| crystal | space group | method | result |
|---|---|---|---|
| ScNi$_{2}$Pd$_{4}$ | Cmmm, No. 65 | r²SCAN | bulk modulus 172 GPa |
| Be$_{2}$AlO$_{2}$N | Cmc2$_{1}$, No. 36 | HSE06 | computed lowest direct bandgap 6.97 eV |